Computed values

Q: What does HSE06 give for Ga substituting for Hg in Cd2HgZnTe4 [R3m] (1 in 4)?
A: The computed widest DOS gap near the Fermi level EF is 0.798 eV and the computed HOMO-LUMO gap is 0.000 eV.

Task: estimate the r2SCAN+SOC result for the monoclinic Ag5Pd2(001) surface [#15] (7.3 Å film) (remark: doubtful).
Answer: electronic DOS in a window of about ±0.2 eV centered on the Fermi energy 0.275 states/eV per atom

Q: What does LDA give for orthorhombic C4NZr5 [#71] (remark: doubtful: it includes the strain energy of another functional's geometry)?
A: The ΔHf is -1.20 eV atom⁻¹.

Q: What does r2SCAN give for orthorhombic Cd3HgS2SeTe [#38]?
A: The mixing energy relative to Cd4S2SeTe and Hg4S2SeTe in the Amm2 structure is 10.62 meV/atom.

Task: estimate the LDA result for the cubic ScZn2Zr(110) surface [#225] (9.3 Å film).
Answer: electronic DOS in a window of about ±0.2 eV centered on the Fermi energy 0.923 states/eV per atom

Task: estimate the PBEsol result for Li substituting for Cu (site 3 of 8) in PdCu19 [P4/mmm] (5.26% Li).
Answer: electronic DOS in a window of about ±0.4 eV centered on the Fermi energy 0.316 states/eV per atom

Q: What does PBEsol give for a neutral Ag vacancy defect in monoclinic AgLa2Y [#12] (32-atom cell, from the pure elements)?
A: The E_f is 1.27 eV.

Task: estimate the PBEsol result for the NaCl-type SbU(001) surface (9.1 Å film).
Answer: mean distance to the closest neighbouring atom 2.984 Å, z_max − z_min of the slab's atomic positions 6.422 Å and minimum atomic pair distance r_min 2.912 Å